Calculated properties

| Crystal | Symmetry | Functional | Remark | Result |
|---|---|---|---|---|
| RhIr3Mn2Ta2 | Fmmm, orthorhombic | DFT-r2SCAN | doubtful: it relaxed to a cell whose proportions differ from the given one's by over 8% | N(E) within ~0.4 eV of E_F 0.538 states/eV per atom; spin polarisation near the Fermi level -30.42 %; G_H 103.7 GPa; E_VRH 271.8 GPa; highest zone-center phonon frequency of the computed cell 245.5 cm-1; maximum atom-resolved spin moment 3.745 μ_B |
| rock salt tantalum carbide | Fm-3m, cubic | DFT-PBEsol | - | N(E) within ~0.4 eV of E_F 0.311 states/eV per atom |
| La6Ge2Se3S | C2 | DFT-HSE06 | - | N(E) within ~0.4 eV of E_F 0.284 states/eV per atom; E_mix (ref. La3GeSe2 and La3GeS2, both Immm) 2.798 meV atom⁻¹ |
| Ni3Sb | P63/mmc | PBEsol+SOC | - | N(E) within ~0.4 eV of E_F 0.807 states/eV per atom |